Computed values

crystal  space group  theory  remark  direct optical absorption onset E_onset at 1 μm⁻¹ [eV]  calculated excess of the optical onset over the energy gap [eV]  direct optical absorption onset E_onset at 10 μm⁻¹ [eV]  direct-transition absorption coefficient α(589 nm) [per μm]  ideal solar cell efficiency for a 0.5 μm thick absorber with direct absorption only [%]
K3Er2TmO6  #12  r2SCAN shifted to the HSE06 gap  4f levels left out  5.75  0.09  5.94  0.00  0.0
Pb2CdBr6  P-3  r2SCAN+rVV10 shifted to the HSE06 gap  -  4.00  0.06  4.48  0.00  0.0
Mg2Zn3SeS4  #119  r2SCAN shifted to the HSE06 gap  -  3.56  0.03  4.71  0.00  1.0
Li2Mg[B6O7(OH)6]2·2H2O  #2  r2SCAN+rVV10 shifted to the HSE06 gap  -  8.35  0.39  9.64  0.00  0.0
RbBe2P3O10  C2/c  r2SCAN shifted to the HSE06 gap  -  8.65  1.05  9.62  0.00  0.0
C26H34N2O4  P1  r2SCAN+rVV10 shifted to the HSE06 gap  -  5.64  0.01  5.69  0.00  0.0
K2AgI3  #62  r2SCAN+rVV10 shifted to the HSE06 gap  -  3.79  0.04  4.43  0.00  0.3
FrK5Cl6  #12  r2SCAN+rVV10 shifted to the HSE06 gap  -  6.31  0.07  7.07  0.00  0.0
BaBAsS4  #62  r2SCAN+rVV10 shifted to the HSE06 gap  -  3.51  0.17  3.61  0.00  1.3
RbNa2BiF6  #146  r2SCAN shifted to the HSE06 gap + SOC  -  5.78  0.04  5.78  0.00  0.0
Sr2CuCrO3S  #129  r2SCAN shifted to the HSE06 gap  -  2.99  0.08  3.86  0.00  4.4
C5H5NICl  #2  r2SCAN+rVV10 shifted to the HSE06 gap  -  3.03  0.10  3.29  0.00  4.4
Ac2GeMoO8  #82  r2SCAN shifted to the HSE06 gap  -  3.97  0.06  4.73  0.00  0.0
C13H13Cl2NO  P21  r2SCAN+rVV10 shifted to the HSE06 gap  -  4.78  0.06  4.84  0.00  0.0
C4H6N6O6  #2  r2SCAN+rVV10 shifted to the HSE06 gap  -  3.11  0.00  3.33  0.00  3.4
BaPdF6  R-3m  r2SCAN shifted to the HSE06 gap  -  4.57  0.27  5.92  0.00  0.0